Formula & Case & Method & Remark & Result \\
\hline
amorphous HfO$_2$ with 6.7 F atoms/nm² & C atom (bonded to 3 H and C; 0.6 Å above the adsorbate-free surface's top heavy atom; one of 2 alike) of intact adsorbed AlEt3, coverage 0.84 per nm² & r2SCAN ΔSCF on r2SCAN+rVV10 geometries & not checked against measurements; one small patch, and a learned potential made the glass; the surface is metastable, as it has a lower form & carbon 1s core-electron binding energy shift (ΔCEBE) relative to the C site bonded to 3 H and one C in gaseous Al(C2H5)3 -0.48 eV; initial-state part of the C 1s binding-energy shift relative to C bonded to 3 H and C in gas-phase AlEt3 0.57 eV; final-state part of the C 1s XPS binding-energy shift relative to C bonded to 3 H and C in isolated AlEt3 -1.05 eV \\
bare NiSi (010) substrate (Pnma axes, b < a, c) & C atom (bonded to H and 2 C, and to Si of the surface) of intact adsorbed Ru(EtCp)2, coverage 0.44 per nm² & PBEsol ΔSCF on r2SCAN+rVV10 geometries & not checked against measurements; the thin slab distorts; the surface is metastable, as it has a lower form; partly dissociated, with a bond stretched by over 18% & E$_B$(C 1s) + Φ(adsorbate-free surface) − E$_B$(C 1s of C bonded to H, 2 C and Ru in gaseous Ru(EtCp)2, heavy neighbors at 1.43, 1.43 and 2.18 Å) -0.89 eV \\
bare (110)-oriented molybdenum surface & C atom (in CH3Al; bonded to 3 H and Al) of reacted AlMeCl2 (split into CH3Al (on Mo) and 2 × Cl (on Mo)), coverage 0.89 per nm² & PBEsol ΔSCF on r2SCAN+rVV10 geometries & not checked against measurements; other products may be lower; a charge-transfer final state, so the main line may lie higher & core-level C 1s binding-energy shift (relative to C bonded to 3 H and Al in gaseous AlMeCl2, after adding the adsorbate-free surface's work function) -2.26 eV \\
hydroxylated anatase TiO2(001), with 4.7 terminal OH per nm² & C atom (in C11H18OTi; bonded to 3 H and O) of the adsorbed product of the step O-H* + O-Ti(C5Me5)(OMe)2* → (O)2Ti(C5Me5)(OMe)* + MeOH (earlier: Ti(C5Me5)(OMe)3 binds at O-H and loses OMe as MeOH), coverage 0.78 per nm² & r2SCAN ΔSCF on r2SCAN+rVV10 geometries & not checked against measurements; the real surface's full reconstruction is left out; the product may have lower forms & core-level C 1s binding-energy shift (relative to C bonded to 3 H and O in gaseous Ti(C5Me5)(OMe)3) 0.35 eV; initial-state part of the C 1s shift (relative to C bonded to 3 H and O in gaseous Ti(C5Me5)(OMe)3) 1.44 eV; final-state (screening) part of the C 1s shift (relative to C bonded to 3 H and O in gaseous Ti(C5Me5)(OMe)3) -1.09 eV \\